gallium zinc oxide (amorphous, 1 Ga per 1 Zn), Zn atom (bonded to 4 O; 2.91 Å from the defect) at interstitial H (charge -1; as H on metal; nearest metals Ga at 1.6 Å, Zn at 2.2 Å, Ga at 2.5 Å, Zn at 2.9 Å and Zn at 3.0 Å) by r2SCAN meta-GGA (remark: not checked against measurements; a learned potential made the glass; usually not the lowest form at this charge; without the cell's charged background, about 0.2 eV higher per unit of positive charge; with the core hole its sign may differ) => initial-state Zn 1s core-level binding energy shift relative to the Zn average in the defect-free film -0.14 eV, initial-state ΔBE(Zn 1s) vs. the same atom without the defect -0.20 eV
a-InGaZnO (In:Ga:Zn = 2:1:3), O atom (neighbours Ga at 1.78 Å (which has 4 O), Zn at 1.88 Å (4 O), Zn at 1.97 Å (4 O)), defect-free, quenched sample 7 by HSE06 ΔSCF on r2SCAN geometries (remark: not checked against measurements; a learned potential made the glass) => O 1s core-level shift (CLS) from the mean O binding energy in the pristine film -0.25 eV
the gas-phase silylation WOCl4 + Si2Cl6 → WO(SiCl3)Cl3 + SiCl4 by ωB97M-V//ωB97X-D3(BJ) => Eckart transmission coefficient for the highest-energy transition state at 100 °C 1, Eckart transmission coefficient for the highest-energy transition state at 200 °C 1, Eckart transmission coefficient for the highest-energy transition state at 300 °C 1, Eckart transmission coefficient for the highest-energy transition state at 400 °C 1
Ru(CO)5 adsorbed on Al/Ru-terminated RuAl(110) by rev-vdW-DF2 (remark: this method missed its lab check; a pose with a barely broken bond is lower; some starts fell apart, so it may be short-lived) => adsorption energy E_ads (negative = bound) -4.25 eV, energy of formation from Ru(s), CH4(g), H2O(g) and H2(g) 6.09 eV
Ge(100)-(2×1):Br with one Br per dimer atom, etch step (*Ge)2GeBr2 + HBr(g) → (*Ge)GeBr3 + *GeH (HBr breaking the Ge-Ge back bond; once the site has reacted with 1 HBr), 1.28 nm² cell by HSE06-D3(BJ)//r2SCAN+rVV10 (remark: r2SCAN+rVV10 missed its lab check on barriers; a higher saddle may lie on the way; includes the strain of a crowded layer) => activation barrier relative to the adsorbed reactants 1.70 eV, E(TS) − E(separated reactants) 1.41 eV, Ea,rev 1.59 eV, overall reaction barrier, taken as the greatest climb from any state to one after it 1.70 eV
gaseous Pt(CO)2(py), name: dicarbonyl(pyridine)platinum by ωB97M-V without VV10//ωB97X-D3(BJ) (remark: not checked against measurements) => electronic contribution to the mean static polarizability 20.1 Å³
unpassivated Co(0001) surface, reaction NH3 → NH2* + H* (dissociative adsorption), 0.84 nm² cell by r2SCAN+rVV10 (remark: this method missed its lab check on barriers) => activation barrier relative to the adsorbed state 1.07 eV, apparent activation energy (TS relative to the separated reactants) 0.10 eV, Ea,rev 1.04 eV
diamond cubic Si, F–Pt complex (F_i–Pt_Si), net spin 0 μB at charge +1 and 1 μB at charge 0, in a metastable form at charge +1 by DD-r2SCAN (remark: such values missed their lab check) => PL FWHM (0 K, electron capture, initial charge +1) 0.11 eV, emission linewidth at 0 K for hole capture by the 0 charge state 0.11 eV
indium gallium oxide (amorphous, 1 In per 2 Ga), Ga atom (bonded to 4 O; to 5 O without the defect; 2.19 Å from the defect) at an O vacancy (charge +2; the missing O was bonded to 1 In and 2 Ga; nearest metals In at 2.1 Å, Ga at 2.2 Å, Ga at 2.4 Å, Ga at 3.0 Å and Ga at 3.7 Å) by r2SCAN meta-GGA (remark: not checked against measurements; a learned potential made the glass; includes a lasting rearrangement of the glass; without the cell's charged background, about 0.2 eV higher per unit of positive charge; with the core hole its sign may differ) => initial-state Ga 1s core-level binding energy shift relative to the Ga average in the defect-free film 0.24 eV, initial-state ΔBE(Ga 1s) vs. the same atom without the defect 0.58 eV
tetragonal P4mm PbTiO3 (001) grown on a SrO-terminated SrRuO3(001) bottom electrode and capped with a Pd(001) top electrode, in short circuit, 17 cation planes thick, ending in TiO2, cubic perovskite SrRuO3 and fcc Pd strained to fit the film, abrupt single-domain model, polarized away from the top interface, planes counted from the interface that the polarization points away from by r2SCAN+rVV10 (remark: not checked against measurements) => mean Bader charge per cation in cation plane 13 2.31 e, mean Bader charge per cation in cation plane 14 1.43 e, mean Bader charge per cation in cation plane 15 2.30 e, mean Bader charge per cation in cation plane 16 1.43 e, mean Bader charge per cation in cation plane 17 2.27 e
α-cristobalite SiO2(101) with a single-silanol density of 4.9 nm⁻², band of the Si-O stretch of OH bonded to Si (mixed with the motion of the slab's own bonds; bend of OH bonded to Si; the higher in wavenumber of 2 such; 4 modes per cell) at the reacting site after the step O-H* + MoCl5 → O-MoCl4* + HCl, 1.6 nm² cell by r2SCAN+rVV10 (remark: not checked against measurements; the product may have lower forms) => infrared intensity per cell for polarization perpendicular to the surface 330 km/mol
aqueous-phase conversion of [Fe(CH3N5)2(OH)2(H2O)2]⁺ to [Fe(CH2N5)(CH3N5)(OH)2(H2O)2] with release of H⁺, ligand, in any protonation state: 5-aminotetrazolate by ωB97M-V/SMD//B3LYP-D4 with no outer waters and a literature proton hydration energy (remark: this method missed its lab check; the method's mean absolute error on like measurements is 4.1 log units) => dissociation constant (pKa, 25 °C) 3.0, standard free energy of reaction (ΔG°_r, 25 °C) 17.0 kJ mol⁻¹
c-In2O3, Zr–Zn complex (Zr_In–Zn_In), charge +1, spin 1/2, on the In site with 6 O at a mean 2.19 Å and the In site with 6 O at a mean 2.19 Å, about C1 symmetry, nucleus: O with 3 In at 2.17 to 2.27 Å, with the most spin by r2SCAN on HSE06 geometries (remark: in a test radical the isotropic part was over 25% off the all-electron value) => ¹⁷O isotropic hyperfine coupling constant -88.6 MHz, ¹⁷O dipolar hyperfine coupling T (A∥ = a_iso + 2T) -109 MHz
a-InGaZnO (In:Ga:Zn = 4:1:1), In atom (bonded to 6 O; 3.36 Å from the defect) at interstitial H (charge -1; as H on metal; nearest metals In at 1.8 Å, In at 2.1 Å, Zn at 3.0 Å, In at 3.1 Å and In at 3.4 Å) by LAK on r2SCAN geometries (remark: such values missed their lab check, which had only other elements; a learned potential made the glass; usually not the lowest form at this charge; the sign means little, as η is near 1) => ¹¹⁵In NQCC (C_Q) 217 MHz
zinc-blende Si0.5Ge0.5, P–B complex (P_Ge–B_Ge), an ordered alloy, charge 0, Cs symmetry, local vibrational mode: the 8th highest of 10, in a phonon gap by r2SCAN meta-GGA (remark: its lab check passed, but had no case like this) => harmonic vibrational frequency shift on substituting ¹⁰B for the defect's ¹¹B 1.7 cm-1
bare a-Al2O3, O atom (in C5H7O2; bonded to C, and to Al of the surface; one of 2 alike) of reacted acetylacetone (enol) (split into C5H7O2 (on Al) and H (on O)), coverage 0.90 per nm² by PBEsol ΔSCF on r2SCAN+rVV10 geometries (remark: not checked against measurements; one small patch, and a learned potential made the glass; other products may be lower) => O 1s binding energy minus that of O bonded to C in gaseous acetylacetone 0.93 eV